Calculated properties

| Formula | Space group | System | Method | Remark | Result |
|---|---|---|---|---|---|
| amorphous In-Ga-Zn oxide (In:Ga:Zn = 3:2:1) | - | In atom (with a share of the trapped electrons; neighbours O at 2.13, 2.20, 2.23, 2.23 and 2.42 Å; nearest metal Ga at 3.07 Å; 1.98 Å from the defect) at an O vacancy (charge 0; the missing O was bonded to 3 In and 1 Ga; nearest metals Ga at 1.6 Å, In at 2.0 Å, In at 2.6 Å, In at 2.6 Å and In at 3.6 Å) | r2SCAN meta-GGA | such values missed their lab check, which had only other elements; a learned potential made the glass | QCC C_Q for In-115 146 MHz; quadrupolar asymmetry 0.09 |
| zinc-blende ZnS | F-43m | Ag on Zn's site next to Al on Zn's site, charge 0, atom: Al with 4 S at 2.23 to 2.28 Å, part of the defect | HSE06 ΔSCF on r2SCAN geometries | such values missed their lab check, which had only other elements | Al 2p core-level binding energy shift relative to substitutional Al on the Zn site in charge state +1 -0.49 eV |
| amorphous oxide of In and Ga in the atomic ratio 2:1 | - | O atom (bonded to 3 In and 1 Ga; to 2 In and 1 Ga without the defect; 3.10 Å from the defect) at an O vacancy holding one H (charge -1; as H on metal; the missing O was bonded to 1 In and 2 Ga; nearest metals In at 1.5 Å, Ga at 2.1 Å, Ga at 2.1 Å, In at 3.2 Å and Ga at 3.4 Å) | r2SCAN meta-GGA | not checked against measurements; a learned potential made the glass; the structure isn't a minimum in HSE06; it may ionize in a larger cell; metals trap two of the electrons, and in HSE06 such forms are almost never as stable as charge +1; without the cell's charged background, about 0.2 eV higher per unit of positive charge; with the core hole its sign may differ | initial-state O 1s core-level binding energy shift relative to the O average in the defect-free film 0.09 eV; initial-state O 1s core-level shift (CLS) from the same atom's binding energy in the pristine structure 0.05 eV |
| aminated monoclinic HfO2(001), with 3.8 bridging NH2 and 3.8 bridging OH per nm², then modified (added HF: 0.9 per nm²) | - | recoil ejection of Hf(NH3) from the surface, outward normal recoil of the entire Hf(NH₃) group, E = 19.27 eV (5 Hf-O + 1 Hf-F bonds to the substrate, Hf depth 2.72 Å from the topmost atom), 1.06 nm² lateral cell, 0 K, 1 trajectory, ejected fragment = kicked atoms + ligands carried along − any that split off | r2SCAN molecular dynamics | may be off, as the trajectory didn't conserve energy well | M_frag (atomic spheres) at 412.73 fs 0.00 Bohr magnetons; M_frag (atomic spheres) at 442.15 fs 0.00 Bohr magnetons |
| α-cristobalite SiO₂(101) with 4.9 × 10¹⁴ NH₂ cm⁻² | - | etch step (*O)3Si(NH2) + HCl(g) → (*O)3SiCl + NH3(g) (HCl replacing NH2), simulation box with 1.63 nm² in-plane area | HSE06-D3(BJ)//r2SCAN+rVV10 | r2SCAN+rVV10 missed its lab check on barriers; a higher saddle may lie on the way; a lower path may exist; the saddle covers only a later part of the step; the surface is metastable, as it has a lower form | ETS (relative to separated reactants) 0.45 eV |
| first transition structure for scission of the Zr-O bond of Zr(OH)₃-OZr(OH)₃, a molecular model of ZrO₂, by the F⁻ ion in water | - | 2 further explicit waters, etchant at 1 mol/L, a path on which the metal first binds the new group; at this point: Zr-F forms | B3LYP-D4/C-PCM | - | Zr–O distance to the leaving group 1.932 Å; imaginary-mode frequency νi (magnitude) 87 cm^-1; Zr-F distance (forming bond) 3.144 Å; forming bond–leaving group bond angle 78 deg |
| NbAl₃ intermetallic | #139 | yttrium diffusion via vacancies, Al-site species + V_Al pair, chemical-potential range cut off by elemental precipitation or spontaneous vacancies, stability against other compounds not imposed | PBEsol on r2SCAN geometries | the same calculation in r2SCAN missed its lab check; diffusion in real samples may be far faster | Nb-rich activation energy for diffusion via equilibrium vacancies 3.10 eV; Al-rich activation energy for diffusion via equilibrium vacancies 3.66 eV |
| a single Mg adatom at an A step (with a square microfacet) of Cu(111) | - | - | RPBE | the same calculation in r2SCAN+rVV10 missed its lab check on barriers | activation energy for adatom hopping on the upper terrace 0.022 eV; Ea for hopping along the step foot 0.150 eV; downhill hopping barrier across the step, from the upper edge 0.374 eV; ΔEES for the hopping mechanism, ETS(descent) − ETS(terrace) 0.365 eV; downhill exchange barrier at the step, from the upper edge 0.423 eV; Schwoebel barrier for exchange at the step edge (descent saddle less terrace saddle) 0.413 eV |
| the second transition state in the aqueous cleavage of the Si-Si bond of Si(SiH3)(OH)2-SiH3 (a cluster model of silicon) by HF | - | 4 further explicit waters, etchant at 1 mol/L, associative path; at this point: Si-Si breaks and 2 H transfers | B3LYP-D4/C-PCM | - | interatomic distance r(Si-Si) for the bond to the departing group 3.320 Å; imaginary-mode frequency νi (magnitude) 80 cm^-1 |
| antipolar orthorhombic (Pbca) ZrO2 with La on 12.5% of the cation sites and compensating vacancies on 3.12% of the O sites | - | clamped to the polar phase's (111) plane at +2% biaxial strain, in its own lowest orientation, one quasi-random Zr28La4O62 cell | r2SCAN+rVV10 | not checked against measurements | shortest pseudocubic lattice parameter 5.174 Å; intermediate pseudocubic lattice parameter 5.213 Å; longest pseudocubic lattice parameter 5.309 Å |
| amorphous In-Ga-Zn oxide (In:Ga:Zn = 1:4:1) | - | O atom (bonded to 2 Ga and 1 Zn; 3.65 Å from the defect) at interstitial H (charge -1; as a hydroxyl; nearest metals Zn at 2.7 Å, In at 2.7 Å, In at 3.1 Å, Zn at 3.2 Å and Ga at 3.3 Å) | HSE06 on r2SCAN geometries | such values missed their lab check; a learned potential made the glass; metals trap two of the electrons, and in HSE06 such forms are almost never as stable as charge +1 | electric quadrupole coupling constant C_Q of the O-17 nucleus 4.84 MHz |
| the reaction SiH2Cl2* → SiHCl2* + H* on Si-terminated C54-TiSi2(111) precovered with 1.7 C6H6 per nm² | - | 1.82 nm² cell | rev-vdW-DF2 | this method missed its lab check on clean surfaces' barriers | activation barrier for the back reaction starting from separately adsorbed products 0.58 eV; transition-state energy referenced to the vapor-phase reactant -0.63 eV |
| interstitial O near the a-Al₂O₃/a-InGaZnO₄ interface | - | amorphous Al₂O₃ layer, 5.0 Å away from interface 2, bonded to 1 oxygen when the charge is +2 and to 3 aluminum when it is -2, Fermi level at the top of the valence band of amorphous InGaZnO₄, with respect to O₂ molecules | HISS | one site in one model; not converged with the cell's size; its depth differs with its charge; not checked against measurements | E^f (q = +2) -2.07 eV; E^f (q = -1) 3.68 eV |
| CH3NC(CH3)NCH2 adsorbed on Al-terminated NiAl(100) | - | - | rev-vdW-DF2 | this method missed its lab check on binding energies | harmonic Gibbs free energy of adsorption at 10 Pa and 200 °C -2.69 eV; harmonic Gibbs free energy of adsorption at 10 Pa and 300 °C -2.38 eV; harmonic Gibbs free energy of adsorption at 10 Pa and 400 °C -2.07 eV |
| N₂H₄* → NH₂NH* + H* on Cp-precovered Ir(111) (1.9 Cp/nm²) | - | slab area 1.61 × 10⁻¹⁴ cm² per cell | harmonic transition-state theory on rev-vdW-DF2 | this method missed its lab check on clean surfaces' barriers; the layer has a lower arrangement that the search missed; any barrier to entering the layer is left out | log10 of the reactive sticking probability at 300 °C, assuming no blocking by the layer 0.0 |
| beta-Ga₂O₃ | - | complex formed by substitutional hafnium on the gallium site and substitutional iron on the gallium site, q = +1, S = 5/2, 6-fold and 6-fold coordinated Ga sites with mean O–Ga distances of 2.00 and 2.00 Å, approximate C1 symmetry | r2SCAN on HSE06 geometries | - | total iron spin population 4.19 electrons; total gallium spin population 0.04 electrons; total hafnium spin population 0.00 electrons; total oxygen spin population 0.76 electrons |
| Ge(111):H (1 H per top Ge) | - | etch step (*Ge)2GeF2 + H2O(g) → (*Ge)GeF2(OH) + *GeH (H2O breaking the Ge-Ge back bond; once the site has reacted with 1 HF), simulation box with 1.25 nm² in-plane area | HSE06-D3(BJ)//r2SCAN+rVV10 | not checked against measurements | reactant adsorption energy (negative if bound) -0.30 eV; relative energy of the product (separated reactants = 0) 0.29 eV |
| third saddle point along the aqueous F⁻-mediated Si-N bond breaking of SiF₃-NHSiH₃ (cluster model for silicon nitride) | - | 6 further explicit waters, etchant at 1 mol/L, associative path; at this point: H transfer | B3LYP-D4/C-PCM | - | Si–N distance to the leaving group 1.888 Å; imaginary-mode frequency νi (magnitude) 1034 cm^-1 |
| hydroxylated wurtzite ZnO(10-10), with 3.0 terminal OH, 3.0 bridging OH and 3.0 H2O per nm² | - | etch step *Zn + *OH + HF(g) → *Zn-F + H2O(g) (HF turning OH into H2O), simulation box with 1.34 nm² in-plane area | r2SCAN+rVV10 | charges from the smooth valence density | AIM atomic charge of the reacting Zn at the TS geometry 1.32 e; AIM atomic charge of the reacting O at the TS geometry -1.35 e; AIM atomic charge of the reacting F at the TS geometry -0.80 e; AIM atomic charge of the reacting H at the TS geometry 0.69 e |
| cleavage of the Si–O bond by HF in water for the Si(OH)₃-OSi(OH)₃ cluster model of SiO₂ | - | 2 additional explicit water molecules, 1 M etchant, associative pathway, not the lowest path found | ωB97M-V/C-PCM//B3LYP-D4 | this method missed its lab check | ΔG‡ at 25 °C (maximum rise in G from the reactants or any prior minimum) 78.2 kJ mol⁻¹ |
| amorphous GeSe | - | reaction Ge-Ge + H2 → Ge-H + H-Ge of one molecule with one Ge-Ge bond, at one 2.55 Å bond picked as typical, with the attacked Ge bonded to 2 Se and 2 Ge, and the leaving Ge to 3 Se and 1 Ge at angles of 105°, 115° and 132° to the bond, before the molecule comes | r2SCAN+rVV10 | a learned potential made the glass | Bader atomic charge Q of the attacked germanium centre 0.51 e; Bader charge on the leaving Ge atom 0.76 e |
| monoclinic ZrO₂ | #14 | substitutional barium on the zirconium site, N↑ − N↓ equivalent to 1 μB at q = -1 and 0 μB at q = -2 | HSE06 hybrid DFT | one charge is never the lowest (negative U); such barriers missed their lab check, and real ones can be far lower | ΔEb for electron capture, q = -1 (classical, from potential energy curves along the configuration coordinate) 0.68 eV; activation barrier for capture of an electron at charge -1, Marcus model 0.99 eV |
| Mo₄₈N₁₂O₄₀ in the amorphous state | - | generated by melt quenching | DFT (PBEsol) | a learned potential made the glass | DOS at the Fermi level 0.44 states/(eV atom) |
| C diffusion along the Σ11 (113)[1-10] symmetric tilt grain boundary in bcc Mo | - | - | DFT (PBEsol) | the same calculation in r2SCAN missed its lab check | Q = E_f + Em along [11̄0] (E_f = 0 if no defect must form) 2.00 eV; Q = E_f + Em along [332̄] (E_f = 0 if no defect must form) 4.38 eV; activation energy in the easiest direction minus the bulk value 0.66 eV; ΔQ + E_seg for the direction of lowest activation energy, with ΔQ = Qgb − Q_bulk -2.39 eV |
| amorphous phase of In-Ga-Zn-O with 3:1:1 cation stoichiometry | - | O atom (bonded to 3 In and 1 Zn; 2.64 Å from the defect) at an O vacancy (charge 0; the missing O was bonded to 2 In and 2 Zn; nearest metals Zn at 1.4 Å, Zn at 1.5 Å, In at 2.4 Å, In at 2.6 Å and Zn at 3.6 Å) | LAK on r2SCAN geometries | such values missed their lab check; a learned potential made the glass | electric quadrupole coupling constant C_Q of the O-17 nucleus 2.35 MHz |
| hafnium zirconium oxide HfZrO₄ | #7 | complex formed by substitutional titanium on the hafnium site and substitutional strontium on the hafnium site, polar orthorhombic phase, Hf and Zr in alternate (001) planes, charge -1, spin 1/2, about C1 symmetry, nucleus: O with 1 O at 2.07 Å, 2 Zr at 2.15 to 2.40 Å and 2 Hf at 2.16 to 2.27 Å, 2.07 Å from the atom with the most spin | r2SCAN on HSE06 geometries | this charge is never the stable one; in a test radical the isotropic part was over 25% off the all-electron value | a_iso(¹⁷O) -91.8 MHz; ¹⁷O dipolar hyperfine coupling T (A∥ = a_iso + 2T) -59.7 MHz |
| gallium phosphide GaP | - | complex formed by a gallium vacancy defect and substitutional silicon on the gallium site, charge state 0, Cs symmetry | RPBE at r2SCAN's lattice | the ground state's spin is unsure | average Si–P bond length (4 bonds of the defect Si, 64-site supercell, single k-point) 2.287 Å |
| Si | - | complex formed by sulfur at a substitutional site and bismuth at a substitutional site, charge 0, spin 1/2, about Cs symmetry, nucleus: Si with 1 S at 2.30 Å and 3 Si at 2.33 to 2.36 Å, 4.0 Å from the atom with the most spin | r2SCAN on HSE06 geometries | probably depends on the cell's size | net unpaired spin inside the atomic Voronoi polyhedron 0.083 electrons |
| As on Si's site near the interface of SiO2 on Si0.75Ge0.25(001) strained to Si | - | z = 1.2 Å into a-SiO₂ (z = 0 at interface 1), bonding neighbors: 4 O | HSE06 hybrid DFT | one site in one model; includes a wider rearrangement of the stack; the defect moves or rebonds away from this site; this method missed its lab check | defect effective U parameter centered on charge state 0 0.02 eV |
| Cl on O's site in amorphous In-Ga-Zn oxide (In:Ga:Zn = 4:1:1) | - | at an O site originally bonded to In at 2.12 Å, In at 2.15 Å, In at 2.17 Å, In at 2.20 Å, Fermi level at the conduction band minimum, against ½Cl2 and ½O2 | HISS | a learned potential made the glass; not checked against measurements; one site in one model; includes a lasting rearrangement of the glass | defect formation energy E^f[X^q] for q = +1 2.04 eV |
| zircon (ZrSiO₄) | - | substitutional phosphorus on the silicon site, charge 0, spin 1/2, about Cs symmetry, nucleus: O with 1 Si at 1.63 Å and 2 Zr at 2.09 to 2.33 Å, 2.33 Å from the atom with the most spin | PBEsol on HSE06 geometries | this charge is never the stable one; not a gapped ground state in this method | a_iso(¹⁷O) 1.11 MHz; ¹⁷O dipolar hyperfine coupling T (A∥ = a_iso + 2T) -0.42 MHz; nuclear quadrupole coupling constant of ¹⁷O -2.59 MHz; net unpaired spin inside the atomic Voronoi polyhedron 0.006 electrons |
| lanthanum interstitial in amorphous GeO₂ | - | average of the lowest-energy sites of the cells | r2SCAN meta-GGA | not checked against measurements; a learned potential made the glass | charge-state transition level (+1/+3) referenced to the VBM 1.49 eV |